Simulation summary

According to r2SCAN+rVV10, cubic LaSe(100) on a cubic LaS(100) substrate has a work of separation of 1.58 J/m^2, a shortest film–substrate distance of 2.92 Å and a contact potential Vc of 0.384 eV.
At the r2SCAN+rVV10 with HSE06 band edges level, Cmcm DyCl3(001) on P4/nmm BiOCl(001) (remark: 4f levels left out) shows a valence band offset of DyCl3 with respect to BiOCl of -0.499 eV and a conduction band offset of DyCl3 with respect to BiOCl of 0.923 eV.
At the r2SCAN+rVV10 level, cubic TaIr3(110) on a B3 BeTe(110) substrate shows a shortest film–substrate distance of 2.16 Å and an interface dipole barrier of 0.693 eV.
At the r2SCAN+rVV10 with HSE06 band edges level, the orthorhombic Y4C5(010)/antifluorite Na2O(110) contact (remark: this method failed a lab check: a barrier's change between two metals on one substrate) shows a barrier height ΦBn of 0.661 eV and a barrier height ΦBp of 2.93 eV.
According to r2SCAN+rVV10, cementite-type Cr3C(010) on a cubic Ge(111) substrate (remark: this method failed a lab check: work of separation) has a work of separation of 4.01 J/m^2.
At the r²SCAN level, the (10-12) surface of Ti2GaN (P63/mmc) shows a surface formation energy of 2.15 J/m^2.
According to r2SCAN+rVV10, trigonal MgCl2(0001) on a rhombohedral Sr2NI(0001) substrate has a work of separation of 0.117 J/m^2, a shortest film–substrate distance of 3.69 Å and an interface dipole barrier of 0.0688 eV.
At the r²SCAN level, the (310) surface of Zr2W3Si (P4332) shows a surface formation energy of 2.61 J/m^2.
According to r2SCAN+rVV10 with HSE06 band edges, cubic Ar(100) on top of tetragonal KrF2(101) has a valence band offset of Ar with respect to KrF2 of -0.959 eV and a conduction band offset of Ar with respect to KrF2 of 4.81 eV.
According to r2SCAN+rVV10, cubic CaSe(100) on a monoclinic As2Se3(010) substrate has a work of separation of 0.404 J/m^2, a shortest film–substrate distance of 3.10 Å and an interface dipole barrier of -0.395 eV.
According to r2SCAN+rVV10, Pm-3m YAg(110) on Pm-3m NdHg(110) has a work of separation of 1.85 J/m^2, a shortest film–substrate distance of 2.88 Å and a contact potential Vc of -0.0360 eV.
According to r2SCAN+rVV10, orthorhombic Ta3S2(010) on a hexagonal AlN(11-20) substrate (remark: this method failed a lab check: work of separation) has a work of separation of 0.358 J/m^2.